DFT results

- ZnSnSeTe [R3m]: PET-OMAD-S (machine-learned potential) elastic stiffness coefficient c44 20.97 GPa, polycrystalline Poisson's ratio ν (Hill average) 0.324, polycrystalline longitudinal sound velocity 3.351 km/s, aggregate shear-wave velocity VS 1.711 km/s, θD from the mean sound velocity 197.1 K
- Hg4SSe2Te [P3m1]: PET-MAD-S 1.6 (machine-learned potential) elastic stiffness coefficient c44 11.16 GPa, polycrystalline Poisson's ratio ν (Hill average) 0.365, polycrystalline longitudinal sound velocity 2.851 km/s, aggregate shear-wave velocity VS 1.314 km/s, θD from the mean sound velocity 141.5 K